DFT results

Compound & Space group & Functional & V/N [Å^3/atom] \\
\hline
Ag$_5$Pd & Cmmm & EAM (force field) & 16.6 \\
AuCa$_4$Ir$_4$Ru$_3$ & P2/m & DFT-PBEsol & 17.7 \\
MnRu$_4$V$_5$ & P4/mmm & DFT-r2SCAN & 13.0 \\
K4Cu2AsSb & Amm2 & DFT-PBEsol & 29.5 \\
F$_6$HgK$_2$Li & Fm$\bar{3}$m & SevenNet-0 (machine-learned potential) & 15.3 \\
HfIn$_2$O$_5$ & Cmcm & r2SCAN+D3(BJ) & 14.2 \\
MoNb$_4$W$_5$ & P4/mmm & DFT-PBEsol & 16.3 \\
In$_2$NaNi$_2$ & P$\bar{1}$ & GAM & 22.0 \\
CoHf$_4$Ir$_4$Ni$_3$Zr$_4$ & P$\bar{4}$3m & DFT-HSE06 & 17.0 \\
NOY$_2$ & R$\bar{3}$m & DFT-r2SCAN & 14.2 \\
Fe$_5$GeSi$_2$ & I4/mmm & MACE-MPA-0 (machine-learned potential) & 11.1 \\
Al$_5$NiTi & Cm & MACE-MPA-0 (machine-learned potential) & 15.3 \\
FeGeMn & Cmcm & SevenNet-0 (machine-learned potential) & 12.4 \\
SrAu2SnS4 & I222 & DFT-r2SCAN & 25.8 \\
CoNi2Al4 & C2/m & DFT-r2SCAN & 12.8 \\
Cu7Ge & Immm & DFT-r2SCAN & 11.9 \\